DFT results

According to r2SCAN+rVV10, H2 adsorbed on model SiOCH surface (methylated a-SiO2, 2.8 Si-CH3 and 1.4 OH per nm²) bearing O-MoCl4* formed from O-H* and MoCl5 with release of HCl (surface cell area 1.45 nm²) (remark: one patch of a glass that a learned potential made; the reference surface relaxed to a lower form; the slab may have a lower form) has a change in the cell's dipole moment on adsorption (positive if its positive end points outward) of 0.00 e Å, a zero-point correction to the adsorption energy of 0.03 eV and a harmonic entropy of adsorption (250 °C, 1 bar) of -53 J/(mol K).